First-principles data

At the PBEsol level, ordered Mg₀.₅Zn₀.₅O (C2) shows a smallest separation between any zinc atom and another atom of 1.978 Å. At the PBE level, ZnGeN₂ (zinc germanium nitride) (P2₁/c) shows a smallest separation between any zinc atom and another atom of 2.004 Å. According to PBE, ZnSiO₃ (zinc metasilicate) (C2/m) has a smallest separation between any zinc atom and another atom of 1.922 Å.